In2O5Si in Pnnm, No. 58 by HSE06 → computed band gap 3.8 eV